First-principles data

the aqueous cleavage of the Zr-O bond of Zr(OH)3-OZr(OH)3 (a cluster model of ZrO2) by H2SO4, 3 further explicit waters, etchant at 1 mol/L, its parts already together, a path on which the metal first binds the new group | ωB97M-V/SMD//B3LYP-D4 (remark: this method missed its lab check; includes the metal's uptake of water; the metal may hold too few waters; forms with a further bridge, which can be much lower, were left out) | ΔE_elec (separated reactants → Int2, bond intact, new metal-bound group other than H2O): -244.6 kJ mol⁻¹ | electronic energy ΔE of the third TS (transfer of H) measured from the isolated reactants: -198.1 kJ mol⁻¹
ordered Hf0.5Zr0.5O2 (Pc, No. 7), La–Si complex (La_Hf–Si_Hf), polar orthorhombic phase, Hf and Zr in alternate (001) planes, charge 0, spin 1/2, about C1 symmetry, nucleus: Si with 4 O at 1.66 to 1.69 Å, part of the defect, 3.0 Å from the atom with the most spin | r2SCAN on HSE06 geometries (remark: a lower, rearranged state exists) | N↑ − N↓ in the atom's Voronoi cell: -0.003 electrons